DFT results

DFT-r2SCAN predicts that TiNbC2 [P4/mmm] has a density of states within about 0.4 eV of the Fermi level of 0.294 states/eV per atom. DFT-PBE gives a substitutional Ga impurity at the Ge site in monoclinic Ti2Ta2Si3Ge [#6] (on 1 of 4 sublattice sites) a density of states within about 0.4 eV of the Fermi level of 0.610 states/eV per atom. AM05 gives monoclinic Hf2Ti3N5 [#12] a density of states within about 0.4 eV of the Fermi level of 0.387 states/eV per atom. DFT-PBEsol predicts that a two-dimensional structure of TiCrO2Cl2 has a density of states within about 0.4 eV of the Fermi level of 0.487 states/eV per atom, a spin polarisation near the Fermi level of 80.21 % and a largest spin moment on one atom of 2.972 μB.